We ran DFT-r2SCAN on tetragonal BaAg2F8 (I-4) and found that its mean on site force constant (Ag) is 501 N/m, its mean on site force constant (Ba) is 89 N/m and its mean on site force constant (F) is 126 N/m. We ran r2SCAN+rVV10 on monoclinic TlCu(SO4)(OH) (P21/m) and found that its mean on site force constant (Tl) is 35 N/m, its mean on site force constant (Cu) is 228 N/m, its mean on site force constant (H) is 275 N/m, its mean on site force constant (S) is 1152 N/m and its mean on site force constant (O) is 357 N/m. We ran DFT-r2SCAN on W7Mo (Im-3m) and found that its mean on site force constant (W) is 293 N/m and its mean on site force constant (Mo) is 277 N/m. We ran r2SCAN+U on FeIn(AsO4)2 (I-4m2) and found that its mean on site force constant (Fe) is 140 N/m, its mean on site force constant (In) is 245 N/m, its mean on site force constant (As) is 758 N/m and its mean on site force constant (O) is 269 N/m. We ran DFT-r2SCAN on tetragonal Ag2CuPS4 (I-4) and found that its mean on site force constant (Ag) is 43 N/m, its mean on site force constant (Cu) is 63 N/m, its mean on site force constant (P) is 303 N/m and its mean on site force constant (S) is 150 N/m. When tetragonal Ti2Pt2InBi (I-42d) is calculated with DFT-r2SCAN, the mean on site force constant (Ti) is 134 N/m, the mean on site force constant (Pt) is 186 N/m, the mean on site force constant (In) is 162 N/m and the mean on site force constant (Bi) is 183 N/m. When Na3AuS2 (R-3c) is calculated with DFT-r2SCAN, the mean on site force constant (Na) is 35 N/m, the mean on site force constant (Au) is 144 N/m and the mean on site force constant (S) is 106 N/m. When monoclinic KYbSiS4 (P21) is calculated with DFT-r2SCAN, the mean on site force constant (K) is 21 N/m, the mean on site force constant (Yb) is 107 N/m, the mean on site force constant (Si) is 307 N/m and the mean on site force constant (S) is 135 N/m. When monoclinic CsTlPb (Cm) is calculated with DFT-r2SCAN, the mean on site force constant (Cs) is 16 N/m, the mean on site force constant (Tl) is 40 N/m and the mean on site force constant (Pb) is 56 N/m. We ran DFT-r2SCAN on monoclinic CuBS2 (P21) and found that its mean on site force constant (Cu) is 79 N/m, its mean on site force constant (B) is 264 N/m and its mean on site force constant (S) is 224 N/m. When FePdO4 (I41md) is calculated with r2SCAN+U, the mean on site force constant (Fe) is 277 N/m, the mean on site force constant (Pd) is 533 N/m and the mean on site force constant (O) is 204 N/m. We ran DFT-r2SCAN on Ca4AsNSe (I4mm) and found that its mean on site force constant (Ca) is 92 N/m, its mean on site force constant (As) is 76 N/m, its mean on site force constant (N) is 154 N/m and its mean on site force constant (Se) is 57 N/m. When rhombohedral AgVO3 (R-3) is calculated with DFT-r2SCAN, the mean on site force constant (Ag) is 65 N/m, the mean on site force constant (V) is 482 N/m and the mean on site force constant (O) is 211 N/m. We ran r2SCAN+rVV10 on rhombohedral SrAl2As2 (R-3m) and found that its mean on site force constant (Sr) is 81 N/m, its mean on site force constant (Al) is 127 N/m and its mean on site force constant (As) is 132 N/m. We ran r2SCAN+rVV10 on monoclinic Sr5MnS6 (C2/m) and found that its mean on site force constant (Sr) is 94 N/m, its mean on site force constant (Mn) is 26 N/m and its mean on site force constant (S) is 84 N/m. When orthorhombic Li3VO4 (Pmn21) is calculated with DFT-r2SCAN, the mean on site force constant (Li) is 73 N/m, the mean on site force constant (V) is 824 N/m and the mean on site force constant (O) is 246 N/m. When Cu2CoO3 (Pmmn) is calculated with r2SCAN+U, the mean on site force constant (Cu) is 222 N/m, the mean on site force constant (Co) is 151 N/m and the mean on site force constant (O) is 171 N/m. When cubic Fe2Al3Si (Fd-3m) is calculated with DFT-r2SCAN, the mean on site force constant (Fe) is 190 N/m, the mean on site force constant (Al) is 128 N/m and the mean on site force constant (Si) is 175 N/m. When monoclinic Zn(H2PO4)2·2H2O (P21/c) is calculated with r2SCAN+rVV10, the mean on site force constant (Zn) is 135 N/m, the mean on site force constant (H) is 224 N/m, the mean on site force constant (P) is 1053 N/m and the mean on site force constant (O) is 441 N/m. When cubic BaSi2 is calculated with DFT-r2SCAN, the mean on site force constant (Ba) is 65 N/m and the mean on site force constant (Si) is 110 N/m. We ran DFT-r2SCAN on monoclinic YAgW2O8 (C2/m) and found that its mean on site force constant (Ag) is 42 N/m, its mean on site force constant (Y) is 193 N/m, its mean on site force constant (W) is 796 N/m and its mean on site force constant (O) is 256 N/m. We ran r2SCAN+U on tetragonal Ba2YWO6 (P42/m) and found that its mean on site force constant (Ba) is 85 N/m, its mean on site force constant (Y) is 264 N/m, its mean on site force constant (W) is 526 N/m and its mean on site force constant (O) is 167 N/m. We ran DFT-r2SCAN on triclinic BaAg2SiSeS3 (P1) and found that its mean on site force constant (Ag) is 49 N/m, its mean on site force constant (Ba) is 57 N/m, its mean on site force constant (Si) is 281 N/m, its mean on site force constant (Se) is 124 N/m and its mean on site force constant (S) is 132 N/m. When monoclinic BaNiNpO6 (C2) is calculated with r2SCAN+U, the mean on site force constant (Ba) is 81 N/m, the mean on site force constant (Ni) is 325 N/m, the mean on site force constant (Np) is 732 N/m and the mean on site force constant (O) is 167 N/m.